Relaxed structures from a DFT study of O on P's site at the coherent twin boundary on (111) in GaP (F-43m); a rotation twin

They can include metastable forms, forms that only their symmetry keeps from distorting, and reference structures, such as a clean host or a free molecule. Many lattices were held, and may come from another functional. Learned potentials proposed many of the starting structures, and made any amorphous part.

A periodic cell with the fault and a point defect at one site (144 Ga, 1 O and 143 P atoms, charge +1), relaxed in r2SCAN:
288
Lattice="11.5961 -6.695 0 0 13.3901 0 0 0 37.8991" pbc="T T T"
Ga 9.678 -3.375 0.012
Ga 5.787 3.32 0.012
Ga 1.934 10.03 -0.003
P 9.69 -3.387 2.396
P 3.866 -0.024 2.372
P 7.736 -0.027 2.361
P 1.934 3.32 2.376
P 5.774 3.308 2.396
P 9.66 3.324 2.36
P 0.001 6.672 2.354
P 3.868 6.672 2.354
P 7.729 6.668 2.361
P 1.934 10.029 2.375
P 5.805 10.019 2.36
P 0.002 13.367 2.372
Ga 5.804 -1.14 3.144
Ga 9.669 -1.143 3.143
Ga 7.728 2.205 3.143
Ga 11.594 2.207 3.136
Ga 1.934 5.559 3.132
Ga 5.795 5.552 3.143
Ga 9.661 5.555 3.144
Ga 3.87 8.902 3.136
Ga 7.736 8.9 3.144
Ga 0.034 2.188 3.2
Ga 3.834 2.188 3.199
Ga 1.934 12.265 3.161
P 5.799 -1.136 5.514
P 9.668 -1.145 5.516
P 7.732 2.207 5.514
P 11.591 2.195 5.506
P 5.797 5.549 5.516
P 1.934 5.562 5.504
P 9.666 5.559 5.514
P 3.873 8.89 5.506
P 7.733 8.901 5.514
P 1.934 12.241 5.548
P 0.053 2.173 5.61
P 3.816 2.172 5.61
Ga 7.73 -2.256 6.291
Ga 5.802 1.099 6.299
Ga 9.661 1.089 6.299
Ga 0.013 4.439 6.277
Ga 3.855 4.439 6.277
Ga 7.735 4.44 6.291
Ga 11.591 4.419 6.283
Ga 1.934 7.792 6.29
Ga 5.804 7.783 6.3
Ga 9.663 7.794 6.3
Ga 3.874 11.115 6.283
Ga 1.935 1.002 6.533
O 1.934 0.743 8.547
P 0.028 11.154 8.642
P 3.84 11.155 8.642
P 9.772 -5.583 8.658
P 7.733 -2.233 8.657
P 11.565 -2.221 8.651
P 5.693 1.111 8.658
P 9.625 1.126 8.667
P 3.9 4.473 8.651
P 7.731 4.462 8.657
P 1.935 7.79 8.657
P 5.84 7.82 8.667
Ga 0.214 0.022 9.337
Ga 3.655 0.023 9.337
Ga 1.934 10.015 9.445
Ga 9.653 -3.361 9.476
Ga 5.798 -3.325 9.463
Ga 7.67 -0.004 9.464
Ga 11.573 0.033 9.473
Ga 5.812 3.334 9.476
Ga 9.667 3.371 9.463
Ga 3.893 6.727 9.473
Ga 7.796 6.692 9.464
Ga 1.934 3.704 9.592
P 0.054 0.031 11.74
P 3.815 0.031 11.74
P 5.793 -3.325 11.832
P 9.658 -3.334 11.84
P 7.719 0.014 11.832
P 11.59 0.018 11.841
P 5.807 3.361 11.84
P 9.671 3.37 11.832
P 3.875 6.713 11.841
P 7.746 6.709 11.832
P 1.934 10.04 11.817
P 1.934 3.368 11.882
Ga 9.694 -5.575 12.593
Ga 3.85 -2.204 12.594
Ga 7.722 -2.215 12.634
Ga 11.57 -2.204 12.648
Ga 1.934 1.105 12.648
Ga 5.771 1.12 12.593
Ga 9.653 1.138 12.629
Ga 3.895 4.491 12.649
Ga 7.742 4.481 12.634
Ga 1.934 7.821 12.636
Ga 5.812 7.833 12.629
Ga 0.018 11.186 12.594
P 9.681 -5.576 14.962
P 3.864 -2.207 14.962
P 7.733 -2.219 14.99
P 1.935 1.136 14.996
P 5.785 1.12 14.962
P 9.661 1.132 14.986
P 0 4.479 15.001
P 3.87 4.479 15.001
P 7.733 4.476 14.99
P 1.935 7.826 14.991
P 5.805 7.827 14.986
P 0.006 11.183 14.962
Ga 7.745 -4.455 15.769
Ga 11.592 -4.451 15.785
Ga 1.934 -1.104 15.778
Ga 5.795 -1.105 15.776
Ga 9.66 -1.098 15.787
Ga 3.873 2.244 15.785
Ga 7.72 2.239 15.769
Ga 1.935 5.597 15.789
Ga 5.805 5.597 15.787
Ga 9.67 5.59 15.776
Ga 0 8.949 15.769
Ga 3.87 8.949 15.769
P 7.739 -4.456 18.134
P 1.935 -1.105 18.14
P 5.798 -1.106 18.138
P 9.664 -1.104 18.146
P 0.002 2.241 18.145
P 3.868 2.241 18.145
P 7.726 2.239 18.134
P 1.935 5.591 18.148
P 5.801 5.591 18.146
P 9.667 5.589 18.138
P 0.001 8.942 18.134
P 3.868 8.942 18.134
Ga 5.804 -3.339 18.929
Ga 9.666 -3.337 18.937
Ga 0.002 0.008 18.937
Ga 3.867 0.008 18.937
Ga 7.729 0.01 18.935
Ga 1.935 3.357 18.938
Ga 5.8 3.358 18.938
Ga 9.662 3.355 18.929
Ga 0.001 6.71 18.934
Ga 3.869 6.71 18.934
Ga 7.736 6.705 18.935
Ga 1.935 10.053 18.933
P 5.802 -3.342 21.294
P 9.665 -3.341 21.3
P 0.002 0.006 21.3
P 3.867 0.006 21.3
P 7.731 0.007 21.299
P 1.935 3.354 21.301
P 5.8 3.354 21.3
P 9.664 3.353 21.294
P 0.002 6.704 21.298
P 3.868 6.704 21.298
P 7.734 6.702 21.299
P 1.935 10.049 21.297
Ga 9.666 -5.573 22.093
Ga 3.868 -2.227 22.09
Ga 7.732 -2.226 22.091
Ga 1.934 1.121 22.093
Ga 5.799 1.122 22.093
Ga 9.664 1.122 22.091
Ga 0.002 4.471 22.091
Ga 3.867 4.471 22.091
Ga 7.733 4.469 22.091
Ga 1.934 7.818 22.092
Ga 5.801 7.818 22.091
Ga 0.001 11.163 22.09
P 9.665 -5.577 24.458
P 3.867 -2.23 24.456
P 7.732 -2.229 24.457
P 1.934 1.118 24.458
P 5.799 1.118 24.458
P 9.665 1.119 24.457
P 0.002 4.466 24.457
P 3.867 4.466 24.457
P 7.733 4.466 24.457
P 1.934 7.814 24.457
P 5.8 7.814 24.457
P 0.001 11.16 24.456
Ga 7.732 -4.461 25.248
Ga 1.934 -1.115 25.247
Ga 5.799 -1.114 25.248
Ga 9.665 -1.114 25.248
Ga 0.002 2.234 25.248
Ga 3.867 2.234 25.248
Ga 7.732 2.234 25.248
Ga 1.934 5.581 25.248
Ga 5.8 5.581 25.248
Ga 9.665 5.581 25.248
Ga 0.001 8.928 25.248
Ga 3.868 8.928 25.248
P 7.732 -4.465 27.615
P 1.934 -1.118 27.614
P 5.8 -1.118 27.614
P 9.665 -1.118 27.614
P 0.002 2.229 27.615
P 3.867 2.23 27.615
P 7.732 2.23 27.615
P 1.934 5.577 27.614
P 5.8 5.577 27.614
P 9.665 5.577 27.614
P 0.001 8.924 27.614
P 3.867 8.925 27.614
Ga 9.665 -3.35 28.408
Ga 3.867 -0.003 28.409
Ga 7.732 -0.003 28.409
Ga 1.934 3.345 28.409
Ga 5.799 3.345 28.408
Ga 9.665 3.345 28.409
Ga 0.002 6.692 28.409
Ga 3.867 6.692 28.409
Ga 7.732 6.692 28.409
Ga 1.934 10.04 28.408
Ga 5.8 10.04 28.409
Ga 0.001 13.387 28.409
P 9.665 -3.356 30.789
P 3.868 -0.009 30.791
P 7.732 -0.008 30.791
P 1.934 3.34 30.79
P 5.799 3.339 30.789
P 9.664 3.34 30.79
P 0.002 6.687 30.791
P 3.866 6.687 30.791
P 7.732 6.687 30.791
P 1.934 10.035 30.789
P 5.8 10.035 30.791
P 0 13.381 30.791
Ga 5.801 -1.125 31.583
Ga 9.666 -1.125 31.579
Ga 0.001 2.223 31.579
Ga 3.867 2.223 31.579
Ga 7.732 2.223 31.579
Ga 1.934 5.571 31.581
Ga 5.799 5.57 31.579
Ga 9.663 5.57 31.582
Ga 0.002 8.919 31.579
Ga 3.867 8.919 31.579
Ga 7.733 8.918 31.579
Ga 1.934 12.266 31.579
P 9.666 -1.13 33.949
P 0.001 2.217 33.948
P 3.867 2.217 33.948
P 7.731 2.218 33.949
P 5.797 5.565 33.949
P 0.001 8.915 33.948
P 3.867 8.915 33.948
P 7.733 8.913 33.949
P 1.934 12.261 33.949
P 5.803 -1.131 33.954
P 1.934 5.566 33.952
P 9.661 5.565 33.954
Ga 7.738 -2.248 34.74
Ga 1.934 1.102 34.733
Ga 5.799 1.102 34.736
Ga 9.665 1.103 34.731
Ga 0.002 4.447 34.736
Ga 3.866 4.447 34.736
Ga 7.727 4.447 34.74
Ga 1.934 7.8 34.734
Ga 5.799 7.798 34.731
Ga 9.665 7.797 34.736
Ga 0.001 11.146 34.736
Ga 3.867 11.146 34.736
P 7.743 -2.257 37.116
P 1.934 1.096 37.106
P 5.799 1.095 37.11
P 9.664 1.098 37.102
P 0.003 4.442 37.11
P 3.864 4.442 37.11
P 7.721 4.439 37.116
P 1.934 7.798 37.107
P 5.799 7.793 37.102
P 9.665 7.79 37.11
P 0 11.142 37.109
P 3.868 11.142 37.109
Ga 3.865 -0.017 37.894
Ga 7.735 -0.022 37.888
Ga 1.934 3.324 37.895
Ga 9.662 3.329 37.887
Ga 0.001 6.677 37.882
Ga 3.866 6.676 37.882
Ga 7.729 6.674 37.888
Ga 5.802 10.024 37.887
Ga 0.002 13.374 37.894

A periodic cell with the fault and a point defect at one site (144 Ga, 1 O and 143 P atoms, charge +1), relaxed in r2SCAN:
288
Lattice="11.5961 -6.695 0 0 13.3901 0 0 0 37.8991" pbc="T T T"
Ga 3.867 -0.005 0.005
Ga 1.968 3.308 0.044
Ga 5.768 3.308 0.044
P 9.666 -3.367 2.358
P 3.867 -0.027 2.392
P 7.73 -0.015 2.359
P 9.664 3.327 2.358
P 0.004 6.669 2.36
P 3.867 6.685 2.35
P 7.731 6.67 2.359
P 1.928 10.012 2.35
P 5.805 10.013 2.35
P 0.003 13.375 2.359
P 1.985 3.294 2.455
P 5.749 3.294 2.454
Ga 5.805 -1.153 3.131
Ga 9.661 -1.134 3.138
Ga 0 2.22 3.144
Ga 7.734 2.219 3.144
Ga 11.594 2.209 3.141
Ga 1.946 5.561 3.122
Ga 5.789 5.561 3.122
Ga 9.669 5.56 3.137
Ga 3.867 8.915 3.137
Ga 7.736 8.905 3.141
Ga 1.929 12.236 3.13
Ga 3.867 2.124 3.377
O 3.867 1.866 5.39
P 7.77 -4.448 5.508
P 1.962 -1.111 5.491
P 5.771 -1.111 5.492
P 9.663 -1.111 5.506
P 0.108 2.23 5.504
P 7.625 2.231 5.503
P 11.559 2.247 5.508
P 1.898 5.597 5.497
P 5.835 5.597 5.497
P 9.666 5.584 5.505
P 3.866 8.917 5.507
Ga 2.148 1.147 6.182
Ga 5.586 1.147 6.183
Ga 9.724 -5.573 6.301
Ga 7.725 -2.206 6.301
Ga 11.582 -2.243 6.313
Ga 9.605 1.122 6.301
Ga 7.747 4.452 6.314
Ga 1.909 7.851 6.312
Ga 5.824 7.852 6.312
Ga 3.866 11.142 6.297
Ga 0.008 11.184 6.301
Ga 3.867 4.829 6.427
P 1.996 1.156 8.574
P 5.736 1.156 8.574
P 9.677 -5.557 8.656
P 3.866 -2.217 8.659
P 7.723 -2.211 8.656
P 11.589 -2.214 8.665
P 9.651 1.138 8.656
P 3.866 4.474 8.701
P 7.739 4.481 8.665
P 1.923 7.83 8.668
P 5.809 7.83 8.667
P 0.01 11.179 8.656
Ga 0.035 0.035 9.406
Ga 7.697 0.035 9.406
Ga 5.795 -3.325 9.465
Ga 9.656 -3.326 9.462
Ga 3.866 0.015 9.465
Ga 11.583 0.018 9.463
Ga 1.911 3.351 9.457
Ga 5.821 3.351 9.456
Ga 9.673 3.369 9.462
Ga 3.866 6.747 9.476
Ga 7.745 6.713 9.462
Ga 1.937 10.065 9.465
P 5.797 -3.334 11.834
P 9.659 -3.329 11.831
P 0.018 0.025 11.794
P 3.866 0.013 11.832
P 7.712 0.025 11.794
P 11.59 0.014 11.832
P 1.932 3.358 11.826
P 5.799 3.358 11.826
P 9.668 3.366 11.83
P 3.866 6.709 11.841
P 7.737 6.709 11.832
P 1.934 10.056 11.834
Ga 9.676 -5.565 12.614
Ga 3.866 -2.22 12.631
Ga 7.726 -2.205 12.616
Ga 11.593 -2.218 12.625
Ga 1.936 1.128 12.629
Ga 5.795 1.129 12.63
Ga 9.65 1.13 12.614
Ga 3.865 4.472 12.624
Ga 7.734 4.477 12.625
Ga 1.925 7.826 12.63
Ga 5.805 7.826 12.63
Ga 0.005 11.185 12.615
P 9.668 -5.57 14.978
P 3.865 -2.221 14.99
P 7.731 -2.216 14.979
P 1.933 1.126 14.988
P 5.798 1.126 14.989
P 9.658 1.125 14.978
P 0.001 4.472 14.986
P 3.865 4.472 14.984
P 7.73 4.473 14.986
P 1.932 7.821 14.988
P 5.799 7.821 14.988
P 0 11.174 14.979
Ga 7.735 -4.451 15.771
Ga 1.932 -1.106 15.781
Ga 5.799 -1.107 15.782
Ga 9.663 -1.105 15.777
Ga 0 2.241 15.781
Ga 3.865 2.241 15.781
Ga 7.73 2.241 15.78
Ga 11.592 2.244 15.771
Ga 1.932 5.588 15.78
Ga 5.798 5.588 15.78
Ga 9.664 5.59 15.777
Ga 3.865 8.937 15.781
P 7.732 -4.457 18.137
P 1.932 -1.111 18.144
P 5.799 -1.111 18.145
P 9.664 -1.11 18.141
P 0 2.237 18.144
P 3.866 2.237 18.145
P 7.731 2.237 18.144
P 11.595 2.238 18.137
P 1.933 5.584 18.143
P 5.798 5.584 18.143
P 9.663 5.585 18.141
P 3.866 8.931 18.144
Ga 5.799 -3.344 18.934
Ga 9.663 -3.342 18.935
Ga -0.001 0.005 18.936
Ga 3.865 0.004 18.936
Ga 7.731 0.005 18.936
Ga 1.932 3.352 18.936
Ga 5.798 3.352 18.937
Ga 9.663 3.353 18.934
Ga -0.001 6.701 18.933
Ga 3.865 6.699 18.936
Ga 7.731 6.701 18.933
Ga 1.931 10.047 18.934
P 5.799 -3.347 21.3
P 9.663 -3.347 21.301
P 0 0 21.302
P 3.866 0 21.302
P 7.731 0.001 21.302
P 1.933 3.348 21.302
P 5.798 3.348 21.302
P 9.664 3.348 21.3
P 0 6.696 21.299
P 3.866 6.695 21.302
P 7.731 6.696 21.3
P 1.932 10.043 21.3
Ga 9.663 -5.579 22.092
Ga 3.866 -2.232 22.091
Ga 7.731 -2.232 22.092
Ga 1.933 1.116 22.092
Ga 5.798 1.116 22.092
Ga 9.664 1.116 22.092
Ga 0 4.464 22.092
Ga 3.866 4.463 22.092
Ga 7.731 4.464 22.092
Ga 1.932 7.811 22.092
Ga 5.798 7.811 22.092
Ga 0 11.158 22.092
P 7.731 -2.236 24.46
P 1.933 1.112 24.46
P 5.799 1.112 24.46
P 9.664 1.112 24.459
P 0 4.459 24.46
P 3.866 4.459 24.46
P 7.732 4.459 24.46
P 1.933 7.807 24.459
P 5.799 7.807 24.46
P 9.664 7.807 24.459
P 0.001 11.154 24.46
P 3.866 11.154 24.46
Ga 5.799 -1.121 25.249
Ga 9.664 -1.12 25.249
Ga 0 2.226 25.249
Ga 3.866 2.227 25.248
Ga 7.731 2.227 25.249
Ga 1.933 5.574 25.249
Ga 5.798 5.574 25.249
Ga 9.664 5.575 25.249
Ga 0 8.922 25.249
Ga 3.866 8.922 25.249
Ga 7.731 8.922 25.249
Ga 1.933 12.27 25.249
P 5.8 -1.124 27.618
P 9.665 -1.125 27.617
P 0.001 2.222 27.617
P 3.867 2.223 27.617
P 7.732 2.222 27.617
P 1.934 5.57 27.617
P 5.799 5.57 27.617
P 9.664 5.57 27.617
P 0.001 8.918 27.618
P 3.866 8.918 27.617
P 7.732 8.918 27.618
P 1.933 12.266 27.617
Ga 9.665 -3.357 28.409
Ga 3.866 -0.01 28.409
Ga 7.733 -0.01 28.413
Ga 1.933 3.338 28.409
Ga 5.799 3.338 28.409
Ga 9.664 3.338 28.41
Ga 0.001 6.685 28.41
Ga 3.866 6.686 28.411
Ga 7.731 6.685 28.41
Ga 1.934 10.034 28.409
Ga 5.799 10.034 28.409
Ga 0 13.38 28.413
P 9.667 -3.361 30.792
P 3.867 -0.013 30.792
P 7.736 -0.015 30.797
P 1.934 3.333 30.792
P 5.8 3.333 30.792
P 9.664 3.334 30.793
P 0.003 6.681 30.793
P 3.867 6.682 30.795
P 7.731 6.681 30.793
P 11.594 6.68 30.798
P 1.934 10.031 30.792
P 5.8 10.031 30.792
Ga 5.8 -1.128 31.581
Ga 9.671 -1.132 31.586
Ga 0.002 2.218 31.582
Ga 3.867 2.218 31.579
Ga 7.732 2.218 31.582
Ga 1.935 5.564 31.582
Ga 5.799 5.563 31.582
Ga 9.66 5.563 31.586
Ga 0.002 8.914 31.577
Ga 3.867 8.916 31.58
Ga 7.733 8.914 31.577
Ga 1.934 12.262 31.582
P 0.001 8.911 33.947
P 7.733 8.911 33.947
P 5.801 -1.13 33.954
P 9.677 -1.139 33.96
P 0.002 2.213 33.954
P 3.867 2.214 33.951
P 7.732 2.213 33.954
P 1.937 5.56 33.954
P 5.797 5.56 33.954
P 9.654 5.557 33.96
P 3.867 8.916 33.951
P 1.933 12.26 33.954
Ga 7.736 -2.248 34.732
Ga 1.936 1.101 34.739
Ga 5.799 1.101 34.738
Ga 9.668 1.096 34.733
Ga 3.867 4.442 34.74
Ga 11.595 4.447 34.732
Ga 1.935 7.795 34.727
Ga 5.8 7.794 34.727
Ga 9.663 7.792 34.733
Ga 3.868 11.148 34.74
Ga 0.015 4.438 34.754
Ga 7.72 4.438 34.754
P 7.738 -2.251 37.103
P 1.935 1.097 37.116
P 5.799 1.097 37.116
P 9.668 1.093 37.104
P 0.027 4.428 37.139
P 3.868 4.441 37.12
P 7.708 4.428 37.139
P 11.593 4.444 37.103
P 1.934 7.791 37.098
P 5.801 7.792 37.098
P 9.663 7.789 37.105
P 3.867 11.149 37.117
Ga 9.67 -3.37 37.887
Ga 7.736 -0.021 37.888
Ga 9.662 3.325 37.887
Ga 0.006 6.672 37.886
Ga 3.868 6.68 37.877
Ga 7.729 6.672 37.886
Ga 11.595 6.674 37.888
Ga 1.932 10.022 37.879
Ga 5.803 10.023 37.88

A periodic cell with the fault and a point defect at one site (144 Ga, 1 O and 143 P atoms, charge +1), relaxed in r2SCAN:
288
Lattice="11.5961 -6.695 0 0 13.3901 0 0 0 37.8991" pbc="T T T"
Ga 0 13.28 0.218
O -0.001 13.02 2.232
P 5.797 -3.344 2.35
P 9.627 -3.332 2.342
P 3.758 -0.003 2.348
P 9.691 3.35 2.335
P 1.969 3.363 2.342
P 7.837 6.692 2.348
P 1.905 10.045 2.335
P 7.692 0.014 2.353
P 5.799 3.351 2.35
P 0 6.683 2.351
P 3.904 6.709 2.353
Ga 9.877 5.609 3.024
Ga 1.719 12.304 3.024
Ga 5.738 -1.111 3.145
Ga 7.737 2.256 3.146
Ga 5.858 5.584 3.145
Ga 0 8.908 3.142
Ga 3.859 8.951 3.146
Ga 9.639 -1.077 3.157
Ga 3.881 2.218 3.16
Ga 1.957 5.618 3.157
Ga 7.715 8.913 3.16
Ga 0 2.596 3.272
P 1.87 -1.077 5.418
P 9.727 5.618 5.418
P 7.723 -4.447 5.513
P 5.785 -1.095 5.501
P 9.654 -1.098 5.514
P 0 2.242 5.547
P 3.874 2.248 5.513
P 7.74 2.252 5.503
P 1.943 5.598 5.514
P 5.812 5.6 5.501
P 0 8.94 5.505
P 3.857 8.947 5.503
Ga 3.83 -2.198 6.247
Ga 7.767 4.497 6.247
Ga 7.717 -2.214 6.302
Ga 1.956 1.119 6.296
Ga 5.808 1.134 6.303
Ga 9.667 1.138 6.306
Ga 0 4.514 6.317
Ga 3.88 4.481 6.302
Ga 1.93 7.833 6.307
Ga 5.789 7.829 6.303
Ga 9.641 7.814 6.296
Ga 0 11.173 6.304
P 3.846 -2.205 8.622
P 7.753 4.49 8.622
P 9.666 -5.569 8.653
P 7.725 -2.216 8.658
P 1.932 1.126 8.653
P 5.803 1.132 8.659
P 9.664 1.13 8.663
P 0.001 4.476 8.669
P 3.873 4.479 8.658
P 1.934 7.825 8.663
P 5.795 7.827 8.659
P 0.001 11.172 8.658
Ga 5.782 -3.326 9.44
Ga 5.817 3.369 9.44
Ga 9.657 -3.337 9.455
Ga 0.001 0.01 9.459
Ga 3.868 0.014 9.454
Ga 7.733 0.014 9.461
Ga 1.941 3.358 9.455
Ga 9.665 3.364 9.457
Ga 0.001 6.714 9.464
Ga 3.866 6.709 9.461
Ga 7.731 6.709 9.454
Ga 1.934 10.059 9.457
P 5.792 -3.332 11.818
P 9.663 -3.337 11.828
P 0.002 0.012 11.831
P 3.867 0.012 11.827
P 7.733 0.012 11.832
P 1.936 3.358 11.828
P 5.807 3.363 11.818
P 9.665 3.361 11.83
P 0.002 6.707 11.835
P 3.866 6.707 11.832
P 7.732 6.707 11.827
P 1.935 10.056 11.83
Ga 9.664 -5.568 12.625
Ga 3.866 -2.218 12.627
Ga 7.727 -2.222 12.621
Ga 1.935 1.127 12.625
Ga 5.801 1.131 12.62
Ga 9.664 1.129 12.627
Ga 0.002 4.473 12.625
Ga 3.872 4.473 12.621
Ga 7.734 4.477 12.627
Ga 1.935 7.824 12.627
Ga 5.799 7.826 12.62
Ga 0.002 11.17 12.626
P 9.665 -5.57 14.988
P 3.868 -2.222 14.988
P 7.732 -2.224 14.984
P 1.935 1.125 14.988
P 5.8 1.127 14.984
P 9.665 1.126 14.989
P 0.002 4.471 14.987
P 3.869 4.471 14.984
P 7.733 4.473 14.988
P 1.935 7.821 14.989
P 5.801 7.822 14.984
P 0.002 11.167 14.988
Ga 7.732 -4.455 15.78
Ga 1.935 -1.107 15.78
Ga 5.801 -1.106 15.778
Ga 9.665 -1.108 15.778
Ga 0.002 2.24 15.78
Ga 3.868 2.241 15.78
Ga 7.732 2.241 15.78
Ga 1.936 5.587 15.778
Ga 5.8 5.589 15.778
Ga 9.666 5.588 15.781
Ga 0.002 8.935 15.781
Ga 3.868 8.936 15.78
P 7.733 -4.458 18.145
P 1.935 -1.11 18.146
P 5.801 -1.11 18.144
P 9.666 -1.11 18.144
P 0.002 2.237 18.145
P 3.868 2.238 18.145
P 7.733 2.238 18.145
P 1.935 5.585 18.144
P 5.8 5.585 18.144
P 9.666 5.585 18.146
P 0.002 8.932 18.146
P 3.868 8.933 18.145
Ga 5.801 -3.342 18.936
Ga 9.666 -3.342 18.936
Ga 0.002 0.005 18.937
Ga 3.868 0.005 18.936
Ga 7.733 0.005 18.936
Ga 1.935 3.353 18.936
Ga 5.8 3.353 18.936
Ga 9.665 3.353 18.936
Ga 0.002 6.7 18.936
Ga 3.867 6.7 18.936
Ga 7.733 6.7 18.936
Ga 1.935 10.048 18.936
P 5.8 -3.346 21.304
P 9.666 -3.346 21.303
P 0.002 0.002 21.304
P 3.868 0.002 21.304
P 7.733 0.002 21.304
P 1.935 3.349 21.303
P 5.8 3.349 21.304
P 9.665 3.349 21.304
P 0.002 6.697 21.304
P 3.867 6.697 21.304
P 7.733 6.697 21.304
P 1.935 10.044 21.304
Ga 9.665 -5.578 22.093
Ga 3.868 -2.231 22.093
Ga 7.733 -2.231 22.094
Ga 1.935 1.117 22.093
Ga 5.8 1.117 22.094
Ga 9.665 1.117 22.094
Ga 0.002 4.464 22.093
Ga 3.868 4.465 22.094
Ga 7.733 4.464 22.093
Ga 1.935 7.812 22.094
Ga 5.8 7.812 22.094
Ga 0.002 11.159 22.093
P 7.732 -2.235 24.463
P 1.934 1.113 24.462
P 5.8 1.112 24.464
P 9.664 1.113 24.464
P 0.002 4.46 24.462
P 3.867 4.46 24.463
P 7.732 4.46 24.462
P 1.935 7.808 24.464
P 5.799 7.807 24.464
P 9.665 7.808 24.462
P 0.001 11.155 24.462
P 3.867 11.155 24.462
Ga 0.001 2.228 25.249
Ga 3.867 2.228 25.25
Ga 9.665 5.576 25.249
Ga 0.001 8.923 25.25
Ga 7.732 8.923 25.25
Ga 1.934 12.271 25.25
Ga 5.799 -1.121 25.252
Ga 9.665 -1.12 25.251
Ga 7.731 2.229 25.252
Ga 1.934 5.575 25.251
Ga 5.8 5.574 25.252
Ga 3.867 8.924 25.252
P 5.798 -1.126 27.623
P 9.665 -1.125 27.621
P 0.001 2.223 27.619
P 3.865 2.222 27.62
P 7.73 2.225 27.623
P 1.933 5.57 27.621
P 5.8 5.569 27.623
P 9.664 5.571 27.62
P 0.001 8.92 27.62
P 3.868 8.92 27.623
P 7.733 8.918 27.62
P 1.934 12.266 27.62
Ga 9.665 -3.359 28.412
Ga 3.865 -0.009 28.413
Ga 7.731 -0.009 28.409
Ga 1.933 3.337 28.412
Ga 5.794 3.336 28.418
Ga 9.664 3.34 28.412
Ga 0.001 6.688 28.411
Ga 3.866 6.686 28.409
Ga 7.732 6.686 28.413
Ga 1.933 10.035 28.412
Ga 5.803 10.031 28.417
Ga 0.001 13.381 28.41
P 9.666 -3.364 30.798
P 3.865 -0.016 30.799
P 7.731 -0.013 30.792
P 1.931 3.331 30.798
P 5.787 3.327 30.805
P 9.663 3.336 30.798
P 0 6.686 30.796
P 3.866 6.681 30.792
P 7.732 6.679 30.799
P 1.934 10.031 30.798
P 5.81 10.023 30.805
P 0 13.376 30.795
Ga 5.801 -1.133 31.579
Ga 9.664 -1.13 31.574
Ga 0.001 2.213 31.586
Ga 3.853 2.209 31.601
Ga 7.728 2.218 31.578
Ga 1.933 5.565 31.574
Ga 5.796 5.562 31.579
Ga 9.665 5.567 31.585
Ga 0 8.919 31.586
Ga 3.869 8.913 31.578
Ga 7.744 8.904 31.601
Ga 1.932 12.262 31.585
P 5.801 -1.137 33.949
P 9.663 -1.134 33.943
P 7.726 2.213 33.948
P 1.933 5.561 33.943
P 5.795 5.558 33.949
P 3.87 8.908 33.948
P 0 2.21 33.964
P 3.84 2.198 33.983
P 9.664 5.561 33.961
P 0 8.918 33.962
P 7.756 8.893 33.983
P 1.932 12.256 33.961
Ga 7.734 -2.254 34.731
Ga 5.794 1.095 34.732
Ga 9.661 1.097 34.724
Ga 0 4.449 34.722
Ga 3.862 4.442 34.731
Ga 7.727 4.444 34.733
Ga 1.935 7.792 34.724
Ga 5.802 7.79 34.732
Ga 3.869 11.139 34.732
Ga 0 11.154 34.749
Ga 1.9 1.078 34.787
Ga 9.696 7.773 34.787
P 7.732 -2.257 37.103
P 5.797 1.096 37.102
P 9.658 1.085 37.094
P 3.863 4.438 37.103
P 7.731 4.447 37.102
P 0 4.452 37.094
P 1.938 7.78 37.094
P 5.799 7.791 37.102
P -0.001 11.13 37.135
P 3.864 11.143 37.102
P 1.882 1.062 37.198
P 9.714 7.757 37.197
Ga 9.674 -3.366 37.867
Ga 3.867 -0.013 37.887
Ga 7.727 -0.023 37.885
Ga 1.922 3.328 37.866
Ga 5.801 3.329 37.881
Ga 9.658 3.309 37.874
Ga 0 6.683 37.881
Ga 3.869 6.672 37.885
Ga 7.729 6.682 37.887
Ga 1.938 10.004 37.874
Ga 5.794 10.024 37.881
